Langmuir–Hinshelwood step Si2H6* + F* → SiH3SiH2* + HF* on the (110) surface of Mo precovered with 10.7 F per nm², in-plane cell area 1.12 nm² by harmonic transition-state theory on optB88-vdW//rev-vdW-DF2 (remark: the same calculation in rev-vdW-DF2 missed its lab check on clean surfaces' barriers; an adsorbed state may be short-lived; the layer rearranges into a higher form than its reference, and a lower one may exist; the layer has a lower arrangement that the search missed) -> log10 of the backward rate constant in site⁻¹ s⁻¹ at 300 °C and unit coverages -1.2